Computed values

epsilon-dititanium nitride, (001) plane strained biaxially by +1%, remaining dimensions unchanged | SCAN | DOS within ~0.2 eV of EF: 0.472 states/eV per atom
Pb3CGe2 (space group P3m1, trigonal) | PET-OMat-S (machine-learned potential) | incompressibility: 42 GPa